Simulation summary

crystal & space group & case & theory & remark & E$_{f}$ [eV atom⁻¹] & experimental value \\
\hline
Sn$_{2}$TaSe$_{4}$Te$_{2}$ & P3m1 & - & DFT-LDA & doubtful: it includes the strain energy of another functional's geometry & -0.16 & - \\
HgInTeI & P3m1 & - & MACE-MPA-0+D3(BJ) (machine-learned potential) & - & -0.39 & - \\
rock-salt HgO & Fm$\bar{3}$m & initial structure: rock salt & DFT (PBEsol) & - & -0.27 & HgO (Pnma): formation enthalpy -90.8 kJ/mol, or -0.471 eV/atom (298 K) \\
MgGaB$_{4}$ & Immm & - & RPA@r2SCAN & - & 0.05 & - \\
CrP$_{2}$Se$_{6}$ & R3 & - & r2SCAN meta-GGA & doubtful: it includes the strain energy of another functional's geometry & -0.28 & - \\
In$_{2}$Ga$_{2}$SSe$_{5}$ & Cm & - & rev-vdW-DF2 & - & -0.48 & - \\
CaTaO$_{3}$ & I4/mcm & - & r2SCAN meta-GGA & - & -3.08 & - \\
Ba$_{3}$Y$_{2}$MoO$_{9}$ & P$\bar{3}$m1 & - & revTPSS & doubtful: it includes the strain energy of another functional's geometry & -2.95 & - \\